crystal & system & theory & remark & result \\
\hline
near-interfacial V_O defect containing 2 added F atoms, a-Al$_{2}$O$_{3}$ on a-InGaZn$_{4}$O$_{7}$ & 0.7 Å into the a-Al$_{2}$O$_{3}$ from interface 1 & HSE06 & one site in one model; includes a wider rearrangement of the stack; not checked against measurements & binding energy (positive if bound) relative to 2 free F atoms (charge 0 before and after) 10.40 eV \\
near-interfacial V_O defect containing 2 added F atoms, a-SiO$_{2}$ on a-InGaZnO$_{4}$ & 0.3 Å into the a-SiO$_{2}$ from interface 1 & HSE06 & one site in one model; a nearby site is lower; a lower state of another sort isn't counted; not checked against measurements & binding energy (positive if bound) relative to 2 free F atoms (charge +2 before and after) 5.02 eV; binding energy (positive if bound) relative to 2 free F atoms (Fermi level at the VBM of amorphous InGaZnO4) 5.02 eV; binding energy (positive if bound) relative to 2 free F atoms (Fermi level at mid-gap of amorphous InGaZnO4) 6.84 eV; binding energy (positive if bound) relative to 2 free F atoms (Fermi level at the CBM of amorphous InGaZnO4) 9.47 eV \\
near-interfacial V_O defect containing 2 added F atoms, a-Al$_{2}$O$_{3}$ on a-InGaZnO$_{4}$ & 2.5 Å into the a-InGaZnO$_{4}$ from interface 2 & HSE06 & one site in one model; not checked against measurements & binding energy (positive if bound) relative to 2 free F atoms (charge 0 before and after) 8.64 eV; binding energy (positive if bound) relative to 2 free F atoms (Fermi level at the CBM of amorphous InGaZnO4) 8.64 eV \\
an O vacancy with added 2 F near the interface of amorphous HfO2 on amorphous InGa3Zn2O8 & 0.1 Å into the amorphous HfO2 from interface 2 & r2SCAN & one site in one model; the defect moves or rebonds away from this site; a lower structure may be missing; not checked against measurements & binding energy (positive if bound) relative to 2 free F atoms (Fermi level at mid-gap of amorphous InGa3Zn2O8) 6.90 eV; binding energy (positive if bound) relative to 2 free F atoms (Fermi level at the CBM of amorphous InGa3Zn2O8) 8.61 eV \\
an O vacancy with added 2 F near the interface of amorphous HfO2 on amorphous In3GaZn2O8 & 0.5 Å into the amorphous In3GaZn2O8 from interface 1 & r2SCAN & one site in one model; not checked against measurements & binding energy (positive if bound) relative to 2 free F atoms (charge 0 before and after) 10.13 eV; binding energy (positive if bound) relative to 2 free F atoms (Fermi level at the CBM of amorphous In3GaZn2O8) 10.13 eV \\